DFT-r2SCAN gives a neutral vacancy on the Th sublattice (V(Th)) (next to 3 N and 1 O) in Th₂NAsO in P3m1, no. 156 (supercell size: 30 atoms) a net spin moment of the cell of 0.012 μB and a largest spin moment on one atom of 0.002 μB.
HSE06+D3 predicts that a sheet of ordered HfSe₁.₅Te₀.₅ in Pm, no. 6 (1 layer thick) has a calculated smallest direct gap of 0.727 eV.
DFT-HSE06 gives a substitutional Sr impurity at the Rb site (Sr(Rb)) (site 2 of 2) in ordered Cs₀.₂Rb₀.₈I in R3̄m, no. 166 (1/12 substitution) (remark: doubtful) a net spin moment of the cell of 0.500 μB and a largest spin moment on one atom of 0.031 μB.
r2SCAN+SOC predicts that a sheet of ordered Zr₀.₅Ti₀.₅SeTe in P2/m, no. 10 (1 layer thick) has a density of states within about 0.2 eV of the Fermi level of 0.240 states/eV per atom.
WC gives neutral Al on the Si site (Al(Si)) in Ti₃Al₃Si₂C₄ in P3̄m1, no. 164 (48-atom cell, μ_i = μ_i(pure element)) (remark: doubtful: it includes the strain energy of another functional's geometry) a formation energy of 0.36 eV.
HSE12s gives yttrium tungsten nitride (YWN₃) in C2/m, no. 12 (remark: doubtful) a hole mass (harmonic mean over directions) of 1.324 m_e.
DFT-HSE06 predicts that the (010) surface of Zr2Mo3Ge4 in P21/c (10.2 Å film) has a calculated band gap of 0.00 eV.
DFT-r2SCAN predicts that the (100) surface of CrCo5 in C2/m (3.7 Å film) (remark: doubtful) has a work function of 4.34 eV.
HSE12s+SOC predicts that the (11-20) surface of SrCa2Te3 in P-3m1 (13.6 Å film) has a calculated smallest direct gap of 2.212 eV.
DFT-r2SCAN predicts that neutral S on the Ni site (S(Ni)) in iron cobalt nickel sulfide (FeCoNi₄S₈) in I4̄m2, no. 119 (supercell size: 28 atoms) has a density of states within about 0.4 eV of the Fermi level of 0.543 states/eV per atom.
HSE12s gives a sheet of Nb2CSe2 in R-3m (2 layers) (remark: doubtful: the differences between the cells may be largely numerical noise or rounding) a work function of 5.21 eV.
DFT-HSE06 gives rubidium bismuth fluoride (Rb₃BiF₆) in R3, no. 146 a calculated widest gap near the Fermi level of 6.256 eV and a calculated gap between filled and empty levels of 6.256 eV.
DFT (LDA) gives a (112̄0)-oriented Sc₂SiS surface in R3̄m, no. 166 (t_film = 5.5 Å) a density of states within about 0.2 eV of the Fermi level of 0.964 states/eV per atom.
HSEsol gives MoO2 in Fm-3m a calculated widest gap near the Fermi level of 2.404 eV, a calculated gap between filled and empty levels of 2.404 eV and a largest spin moment on one atom of 1.464 μB.
DFT-HSE06 gives Cs2AlHF4 in P4/mmm a formation energy of -2.72 eV per atom.
DFT-HSE06 predicts that a (010)-oriented ordered In₀.₇₅Ga₀.₂₅P₀.₂₅Sb₀.₇₅ surface in Cm, no. 8 (t_film = 11.1 Å) has an electron affinity of 3.80 eV.